Computed values

crystal & case & theory & remark & result \\
\hline
β-Si₃N₄(0001) terminated with 6.0 NH₂ and 6.0 NH groups per nm² & reaction N-H* + SiMe4 → N-SiMe3* + CH4 (first ligand exchange), lateral cell size 1.50 nm² & RPBE//r²SCAN+rVV10 & r2SCAN+rVV10 missed its lab check on barriers & reaction barrier with respect to the adsorbed initial state 3.01 eV; saddle-point energy relative to the reactant asymptote 3.19 eV; E(TS) − E(adsorbed products) 3.37 eV; overall barrier height including desorption, max(Ej − Ei) over all states i and later states j 3.19 eV \\
hydroxylated α-Al₂O₃(0001), with 15.3 bridging OH per nm² & reaction O-SiH(NMe2)2* + H2O → O-SiH(NMe2)(OH)* + HNMe2 (co-reactant's ligand exchange; following O-H* + SiH(NMe2)3 → O-SiH(NMe2)2* + HNMe2; the grafted Si is bonded to one O of the surface), lateral cell size 1.37 nm² & HSE06-D3(BJ)//r²SCAN+rVV10 & r2SCAN+rVV10 missed its lab check on barriers; a higher saddle may lie on the way & reaction barrier with respect to the adsorbed initial state 2.01 eV; saddle-point energy relative to the reactant asymptote 1.35 eV; E(TS) − E(adsorbed products) 2.65 eV \\
fluorinated wurtzite ZnO(10-10), with 11.9 F per nm² & etch step *ZnF + *O + HF(g) + HF(g) → *ZnF-F + *O-H + HF(g), where F is shared with Zn and Zn (HF splitting its H-F bond over ZnF and O, with a second HF as the proton's relay), at a site with one Zn that starts bonded to O at 1.88, O at 1.93, O at 1.99 and F at 2.05 Å, 1.34 nm² cell & HSE06-D3(BJ)//r²SCAN+rVV10 & not checked against measurements; a barrierless path may exist; a higher saddle may lie on the way; the saddle covers only a later part of the step; the saddle may be that of another motion; the surface is metastable, as it has a lower form & kinetic barrier from the starting point of the reaction pathway 0.04 eV; saddle-point energy relative to the separated-reactant asymptote -1.45 eV; maximum energy increase from any state to any later state along the reaction path, counting desorption 0.65 eV \\
Si(111) with a monolayer of H (one on each outermost Si atom) & etch step (*Si)GeF3 → *SiF + GeF2(g) (GeF2 leaving), 1.15 nm² slab model & RPBE//r²SCAN+rVV10 & r2SCAN+rVV10 missed its lab check on barriers & ΔE‡ 1.02 eV \\
Ge(111) covered by 1 ML Br (one per top Ge atom) & etch step (*Ge)2GeBr2 + HF(g) → (*Ge)GeBr2F + *GeH (HF breaking the Ge-Ge back bond; once the site has reacted with 1 Br2), A = 1.25 nm² per surface cell & r²SCAN+rVV10 & this method missed its lab check on barriers; a barrierless path may exist; a higher saddle may lie on the way; an adsorbed atom starts beneath the surface; includes the strain of a crowded layer; other bonds change too; the path was followed in a higher electronic state; the saddle covers only a later part of the step & activation energy referenced to the starting configuration of the path 1.14 eV; saddle-point energy relative to the separated reactants -0.78 eV \\
amorphous SiO₂ slab carrying 4.1 F atoms per nm² of surface & etch step (*O)2SiF2 + CF2(g) → (*O)SiF2-CF2-*O (CF2 inserting into the Si-O back bond; once the site has reacted with 1 HF), before its 1.60 Å bond breaks, one Si at the site has bonded neighbors F at 1.56, 1.57 Å and O at 1.60, 1.60 Å, simulation cell area 1.45 nm² & r²SCAN+rVV10 & this method missed its lab check on barriers; one patch of a glass that a learned potential made; one site of one small amorphous model; the surface is metastable, as it has a lower form & activation energy Ea with respect to the adsorbed reactant state 0.51 eV; saddle-point energy relative to the separated-reactant asymptote 0.23 eV; backward barrier 1.13 eV; overall forward barrier (maximum energy rise between any two states in reaction order) 0.51 eV \\
hydroxylated bixbyite Y₂O₃(111) (3.1 bridging OH nm⁻²) & reaction O-H* + ZnEt2 → O-ZnEt* + C2H6 (first ligand exchange), lateral cell area of 1.94 nm² & RPBE//r²SCAN+rVV10 & r2SCAN+rVV10 missed its lab check on barriers & energy barrier measured from the adsorbed state 0.63 eV; ΔETS with reactants at infinite separation as reference 0.89 eV; reverse activation barrier measured from the adsorbed final state 1.28 eV; energetic span δE, max(Ej − Ei) with state j after state i, desorption included 0.89 eV \\
amorphous Si₂N₂O surface with 1.7 NH₂/nm², 3.4 OH/nm² and 3.4 NH/nm² & etch step (*NH)2(*O)Si(OH) + HF(g) + H2O(g) → (*NH)2SiF(OH) + *OH + H2O(g) (HF breaking the Si-O back bond, with H2O as the proton's relay), attack on the 1.66 Å bond of the Si with pre-reaction bonds to O (1.62, 1.66 Å) and N (1.70, 1.73 Å), in a cell of 1.18 nm² & r²SCAN+rVV10 & this method missed its lab check on barriers; a lower path may exist; its edge-sharing tetrahedra may be unusually reactive; one patch of a glass that a learned potential made; one site of one small amorphous model; the surface is metastable, as it has a lower form & activation energy Ea with respect to the adsorbed reactant state 2.31 eV; saddle-point energy relative to the separated-reactant asymptote 0.67 eV; E(TS) − E(adsorbed products) 2.18 eV \\